First-principles data

Within HSE06 on r2SCAN geometries, an In atom (bonded to 5 O; 2.72 Å from the defect) at interstitial H (charge -1; as H on metal; nearest metals Zn at 1.6 Å, Zn at 1.8 Å, In at 2.7 Å, Zn at 3.2 Å and Zn at 3.6 Å) in a-InGaZnO4 (cooling rate 270 K/ps) (remark: such values missed their lab check, which had only other elements; a learned potential made the glass; the structure isn't a minimum in HSE06; usually not the lowest form at this charge) is found to have a quadrupole coupling C_Q of ¹¹⁵In of 195 MHz.